DFT results

Ga$_{2}$AlBAs$_{4}$ (R3m) by LDA (remark: doubtful: the gap is so narrow that the bands may be inverted) => direction-averaged hole mass m$_{h}$ (harmonic mean) 0.123 m_0
Sn$_{2}$ZrTiO$_{6}$ (tin zirconium titanium oxide) (P4mm) by PBE+U => direction-averaged hole mass m$_{h}$ (harmonic mean) 0.556 m_0
ScIn$_{2}$GaO$_{6}$ (scandium indium gallium oxide) (R3), uniaxially strained by -2% along [1$\bar{1}$00] by LDA (remark: doubtful) => direction-averaged hole mass m$_{h}$ (harmonic mean) 1.786 m_0
ordered Sn$_{0.5}$Ge$_{0.5}$O$_{2}$ (F$\bar{4}$3m) by PBEsol (remark: doubtful) => direction-averaged hole mass m$_{h}$ (harmonic mean) 2.614 m_0
ScNbO4 (Cmmm), +3.6% shear strain between [100] and [001] by AM05 => direction-averaged hole mass m$_{h}$ (harmonic mean) 2.205 m_0, E(ε) − E(0) 5.747 meV/atom, shear stress τ 4.264 GPa
AgInPt$_{3}$O$_{8}$ (silver indium platinum oxide) (R3m) by PBEsol (remark: doubtful) => direction-averaged hole mass m$_{h}$ (harmonic mean) 2.994 m_0
Ba$_{3}$ZrTi$_{2}$O$_{9}$ (barium zirconium titanium oxide) (P4mm), under an applied pressure of 15 GPa by AM05 (remark: doubtful) => direction-averaged hole mass m$_{h}$ (harmonic mean) 1.205 m_0
Pb$_{2}$TiSnO$_{6}$ (lead titanium tin oxide) (P4mm), uniaxially strained by -1.2% along [001] by PBE => direction-averaged hole mass m$_{h}$ (harmonic mean) 0.551 m_0